Rh$_3$P$_3$ICl$_5$ (P31m)
functional: HSE06+D3(BJ)
energy of mixing from RhPCl2 and RhPI2 in the P3m1 structure: 11.68 meV/atom

Rh$_3$P$_3$I$_5$Cl (P31m)
functional: r2SCAN+rVV10
remark: doubtful: it includes the strain energy of another functional's geometry
energy of mixing from RhPCl2 and RhPI2 in the P3m1 structure: 13.69 meV/atom